Simulation summary

Q: What does r²SCAN give for a Pb-on-Sn substitution in Ag1 Pd1 Sn4 [P4/mmm, no. 123] (on 1 of 16 sublattice sites) (remark: doubtful)?
A: The average DOS within approximately ±0.4 eV of the Fermi level is 0.445 states/eV per atom.

Q: What does GGA-PBEsol give for a neutral Fe-on-Rh antisite in FeRh2Al3 [P4/mmm] (24-atom cell)?
A: The average DOS within approximately ±0.4 eV of the Fermi level is 0.591 states/eV per atom, the spin polarization around the Fermi energy is -29.94 %, the net spin magnetic moment per cell is 1.719 μB and the maximum spin magnetic moment on a single atom is 0.611 μB.

Task: estimate the OFR2 result for FeCoPt5Ni3 [Cm].
Answer: average DOS within approximately ±0.4 eV of the Fermi level 1.038 states/eV per atom, spin polarization around the Fermi energy -40.09 % and maximum spin magnetic moment on a single atom 3.119 μB

Task: estimate the HSE result for a Ta-on-Zr substitution in Al3 Pd1 Zr2 [R-3m, no. 166] (on 1 of 8 sublattice sites).
Answer: average DOS within approximately ±0.4 eV of the Fermi level 0.619 states/eV per atom

Q: What does DFT-LDA give for Ir substituting for Co (site 3 of 3) in CoPd [P3m1] (8.33% Ir)?
A: The average DOS within approximately ±0.4 eV of the Fermi level is 1.206 states/eV per atom, the spin polarization around the Fermi energy is -48.09 %, the net spin magnetic moment per cell is 24.17 μB and the maximum spin magnetic moment on a single atom is 1.910 μB.

Task: estimate the r²SCAN result for the neutral As vacancy in As4 Pa3 [I-43d, no. 220] (28-atom simulation cell).
Answer: average DOS within approximately ±0.4 eV of the Fermi level 1.845 states/eV per atom

Q: What does BLYP give for a neutral Ir self-interstitial in Ir3 La7 [P6_3mc, no. 186] (40-atom simulation cell)?
A: The average DOS within approximately ±0.4 eV of the Fermi level is 1.028 states/eV per atom.

Task: estimate the r²SCAN result for a neutral Pd vacancy (site 3 of 3) in Pd7B3 [P63mc] (40-atom cell).
Answer: average DOS within approximately ±0.4 eV of the Fermi level 0.324 states/eV per atom

Task: estimate the GGA-PBEsol result for the neutral Sc vacancy (next to 3 As and 3 Te) in As3 S1 Sc8 Te4 [R-3m, no. 166] (32-atom simulation cell).
Answer: average DOS within approximately ±0.4 eV of the Fermi level 0.405 states/eV per atom

Q: What does SG4 give for Ca substituting for Mg in MgNiP [P4/nmm] (1 in 16)?
A: The average DOS within approximately ±0.4 eV of the Fermi level is 0.538 states/eV per atom.

Task: estimate the GGA-PBEsol result for Mn12 Ti1 [C2/m, no. 12].
Answer: average DOS within approximately ±0.4 eV of the Fermi level 1.325 states/eV per atom

Task: estimate the r2SCAN+SOC result for a Te-on-S substitution in Mo1 Nb1 S1 Se3 [Pmm2, no. 25] (on 1 of 4 sublattice sites).
Answer: average DOS within approximately ±0.4 eV of the Fermi level 0.473 states/eV per atom

Task: estimate the GFN1-xTB (tight binding) result for a neutral Ge vacancy (site 4 of 12) in Ge6C [R3m] (42-atom cell).
Answer: average DOS within approximately ±0.4 eV of the Fermi level 0.333 states/eV per atom

Q: What does GGA-PBEsol give for Al1 Au8 [C2/m, no. 12]?
A: The average DOS within approximately ±0.4 eV of the Fermi level is 0.312 states/eV per atom.

Task: estimate the MS0 result for neutral antisite Hf on the Ta sublattice (next to 4 Hf, 4 Si and 7 Ta) in Hf1 Si2 Ta3 [Fmm2, no. 42] (36-atom simulation cell).
Answer: average DOS within approximately ±0.4 eV of the Fermi level 0.539 states/eV per atom

Q: What does mBEEF give for a Sn-on-Mg substitution (site 2 of 3) in In1 Mg7 [P-6m2, no. 187] (Sn doping level: 2.38%)?
A: The average DOS within approximately ±0.4 eV of the Fermi level is 0.401 states/eV per atom.